Crystal, Case, Functional, Remark, Result
TiI₄(g) + 4 SiH₂I₂(g) → TiSi₂(s) + 2 SiI₂(g) + 8 HI(g), -, ωB97M(2) with measured sublimation enthalpies and rev-vdW-DF2's formation energy of the solid, the same calculation in ωB97M-V missed its lab check, reaction enthalpy at 298 K 7.62 eV
"hydroxylated monoclinic HfO2(001), with 7.6 bridging OH per nm²", "reaction O-H* + AlMe3 → O-AlMe2* + CH4 (first ligand exchange), 1.06 nm² surface cell", r²SCAN+rVV10, -, length of the new Al-O bond in the product 1.83 Å
manganese atom replacing aluminum at the Σ3 [11̄0](111) symmetric tilt grain boundary in RuAl of CsCl type, one impurity atom per 0.62 nm², RPBE, not checked against measurements; the fracture surfaces are metastable, Rice-Wang change in the work of separation per solute atom (negative if embrittling) (solute at its most stable site on either fracture surface) -0.06 eV
Nb on B's site in free-standing monolayer h-BN, -, HSE06, such values missed their lab check, transition level above valence band (+2/+1) -1.30 eV; transition level relative to the vacuum level (+2/+1) -7.87 eV; transition level above valence band (+1/0) 1.85 eV; transition level relative to the vacuum level (+1/0) -4.72 eV; transition level above valence band (0/-1) 4.69 eV; transition level relative to the vacuum level (0/-1) -1.88 eV